crystal	symmetry	case	functional	heat of solution of yttrium on the magnesium sublattice [eV]	solution energy of Y on the Mg site at saturation [eV]	relaxation volume of Y on the Mg site [Å³]	solute–vacancy binding energy of Y substituting for Mg [eV]
AlB2-type MgB2	P6/mmm	dilute Y solute	DFT-r2SCAN	-1.21	1.22	8.8	0.11